Ba2CuP2 [Cmc21, no. 36], +4.5% shear strain between [100] and [001] by r2SCAN meta-GGA -> electronic DOS in a window of about ±0.2 eV centered on the Fermi energy 0.586 states/eV per atom, E_strain 3.162 meV atom⁻¹, shearing stress 0.755 GPa
Ag2Se3 [R-3m, no. 166] by DFT-LDA -> heat of formation 0.0 eV atom⁻¹
Ca3Ni2O5 [Cmmm, no. 65] by PET-OMat-S (machine-learned potential) -> average volume per atom 12 Å³ per atom
RuCoPtAl [F-43m, no. 216] by PET-OMat-S (machine-learned potential) -> heat of formation -0.1 eV atom⁻¹
NaLiAgF6 [P-31c, no. 163] by DFT-LDA (remark: doubtful: it includes the strain energy of another functional's geometry) -> heat of formation -2.0 eV atom⁻¹
L10 MnGa [P4/mmm], +2% uniaxial strain along [110] by DFT (PBEsol) (remark: not the ground state) -> average volume per atom 13 Å³ per atom
ordered SnS1.5Se0.5 [P-1, no. 2], -3.6% biaxial strain in the (001) plane by PBEsol0 -> calculated direct gap Eg,dir 1.908 eV
Mg4Au3Pb [R-3m, no. 166] by r2SCAN meta-GGA -> electronic DOS in a window of about ±0.2 eV centered on the Fermi energy 0.306 states/eV per atom, arithmetic mean of the Voigt and Reuss shear moduli 21.30 GPa, Hill-averaged Young's modulus 58.00 GPa, elastic tensor component C11 122.0 GPa, elastic tensor component C12 59.91 GPa, elastic tensor component C13 52.19 GPa
YAl2 [Fd-3m] by HSE06 hybrid DFT -> electronic DOS in a window of about ±0.2 eV centered on the Fermi energy 0.486 states/eV per atom
Zr2CoNiBi2 [P-4m2] by MACE-MPA-0 (machine-learned potential) -> elastic tensor component C44 53.56 GPa, Hill-averaged Poisson ratio 0.295, longitudinal wave velocity of the polycrystalline aggregate 4.688 km s⁻¹, aggregate shear-wave velocity VS 2.526 km s⁻¹, Debye temperature (elastic) 308.0 K
TiNiAl6 [C2, no. 5] by BLYP (remark: doubtful: it includes the strain energy of another functional's geometry) -> heat of formation -0.3 eV atom⁻¹
GeC (germanium carbide) [P-4m2, no. 115] by HSE06 hybrid DFT -> electronic DOS in a window of about ±0.2 eV centered on the Fermi energy 0.067 states/eV per atom
MgTi3Ru4 [R-3m], +1% biaxial strain in the (0001) plane by DFT (PBEsol) -> average volume per atom 14 Å³ per atom
Ba3Al3CdAu4 [Cm, no. 8] by r2SCAN meta-GGA -> heat of formation -0.6 eV atom⁻¹
RhPdBi [P4/nmm, no. 129] by SevenNet-l3i5 (machine-learned potential) (remark: without LO-TO splitting) -> top zone-centre optical mode 163 cm^-1
Al3Se3S [R-3m, no. 166] by HSE06 hybrid DFT -> electronic DOS in a window of about ±0.4 eV centered on the Fermi energy 0.230 states/eV per atom
SrCaMg2Ag4 [Pmm2, no. 25], +2.4% biaxial strain in the (010) plane, other dimensions held by AM05 -> electronic DOS in a window of about ±0.2 eV centered on the Fermi energy 0.468 states/eV per atom
Cs2FeBrF6 [I4/mmm], +2.4% uniaxial strain along [110], other dimensions held by HSE12 -> largest local spin magnetic moment μ_spin 4.364 μ_B
AgAuNiIn [P3m1, no. 156] by RPA@r2SCAN (remark: doubtful: it includes the strain energy of another functional's geometry) -> heat of formation 0.1 eV atom⁻¹
CaSnC2O6 [R-3, no. 148], +3% biaxial strain in the (0001) plane by G0W0+BSE -> EB of the lowest-lying direct exciton 1.047 eV, lowest optically allowed excitonic transition energy 5.307 eV, n(589 nm) with excitonic effects 1.915
elpasolite cesium sodium scandium chloride, +1% biaxial strain in the (001) plane by r2SCAN meta-GGA -> average volume per atom 29 Å³ per atom
C2H9N11O8 [C2/c, no. 15], at 2 GPa by rVV10 -> calculated Eg 2.6 eV
NbPtS2Se2 [R3m, no. 160], at 3 GPa by HSE06 hybrid DFT -> electronic DOS in a window of about ±0.2 eV centered on the Fermi energy 0.341 states/eV per atom
Y2H2FBr3 [P3m1, no. 156] by rev-vdW-DF2 -> calculated direct gap Eg,dir 3.628 eV
MoWRh2Co4 [Amm2, no. 38] by DFT (PBEsol) -> calculated density 12.34 g/cc, mean nearest-neighbour distance 2.526 Å, a-axis length 4.126 Å, unit-cell parameter b 5.209 Å, length of lattice vector c 9.032 Å, average distance from the Rh site to its 12 nearest neighbors 2.587 Å
NiAgSn2 [P21/m, no. 11] by HSE06 hybrid DFT -> average volume per atom 19 Å³ per atom
B5N3As2 [Cm], -1% biaxial strain in the (001) plane by r2SCAN meta-GGA (remark: doubtful: the gap is so narrow that the bands may be crossed or inverted) -> calculated direct gap Eg,dir 0.408 eV
CrN (chromium nitride) [I4/mmm, no. 139], -2% uniaxial strain along [100] by DFT (PBEsol) -> magnetization M 0.0 Bohr magnetons per atom
La4Y3AlO12 [P-1, no. 2], +2.4% biaxial strain in the (100) plane by PET-OMAD-S (machine-learned potential) -> E_strain 8.708 meV atom⁻¹, mean in-plane stress (negative in compression) 3.827 GPa
Ag2Sn3GeAs6 [P1, no. 1] by HSE06 hybrid DFT -> average volume per atom 27 Å³ per atom
Li2TiN2 [P-3m1, no. 164] by r2SCAN meta-GGA -> heat of formation -1.2 eV atom⁻¹
C12H16Cl4N2O6Pt [P-1, no. 2], at 8 GPa by PET-MAD-S 1.6+D3(BJ) (machine-learned potential) (remark: without LO-TO splitting) -> top zone-centre optical mode 3689 cm^-1